PBEsol predicts that LuPt$_{4}$P$_{2}$ (space group P4$_{2}$/mnm, tetragonal) (in the LuNi$_{4}$P$_{2}$ lattice) has a mean distance to the nearest neighbour of 2.225 Å and a mean distance from the Pt site to its 9 nearest neighbours of 2.480 Å. When LiF (cubic, Fm-3m) at ambient pressure is measured, the density is 2.635 g/cm³ (293 K). PBEsol gives wurtzite LiF (at a pressure of 6 GPa) a density of 2.482 g/cm³, a mean distance to the nearest neighbour of 1.848 Å and a shortest distance from Li to another atom of 1.848 Å.